## In₃Al₂Ga₂P₂As₅ in Cm, monoclinic
r2SCAN results
formation energy: -0.5 eV/atom

## Sr₆TeS₄Se in C2/m, monoclinic
PBEsol results
volume: 29 Å³/atom

## EuHfS₃(001) slab in Pnma, orthorhombic, d_slab = 12.9 Å
PBEsol results
magnetic moment: 1.4 μB/atom

## IrNi₃Se₈, 2D sheet
r2SCAN results
density of states within about 0.4 eV of the Fermi level: 0.459 states/eV per atom

## Sc₃AlO₆ in C2/m, monoclinic, neutral Sc monovacancy (VSc) (6-fold site), calculated in a cell of 40 atoms
r2SCAN+rVV10 results
net spin moment of the cell: 1.002 μB
largest spin moment on one atom: 0.630 μB

## VPtGa(100) slab in I4mm, tetragonal, d_slab = 9.7 Å
HSE06 results
density of states within about 0.2 eV of the Fermi level: 0.344 states/eV per atom

## FeCo4Ga3 in R-3m, Ir substituting for Co (8-fold site), 1 in 16
optPBE-vdW results
density of states within about 0.4 eV of the Fermi level: 0.577 states/eV per atom
spin polarisation near the Fermi level: -0.15 %
net spin moment of the cell: 20.62 μB
largest spin moment on one atom: 2.758 μB

## Ru₂B₃ in P6₃/mmc, hexagonal, substitutional Au impurity at the Ru site (AuRu), 1 out of 16
PBEsol results
substitution energy: 3.9 eV

## alpha-HGaO₂(010) slab in Pnma, orthorhombic, d_slab = 4.5 Å
HSE06 results
surface energy: 1.1 J/m2

## Hf₄VN₄ in I4/m, tetragonal
TM results
density of states within about 0.2 eV of the Fermi level: 0.383 states/eV per atom

## Na₂Tl₃Br₅, (100) surface slab, thickness ≈ 13 Å, indices referred to the ordered cell, Ag substituted for the outermost Tl
PBEsol results
mean distance to the nearest neighbour: 2.837 Å
height between the outermost atoms: 11.26 Å
distance from a replaced site to the nearest atom of the rest of the film: 2.569 Å

## Sc₂In₃Ga₃N₈ in P3m1, trigonal, substitutional Si impurity at the Ga site (SiGa) (site 1 of 3), 1 out of 12
optB88-vdW results
remark: doubtful: it includes the strain energy of another functional's geometry
substitution energy: -0.7 eV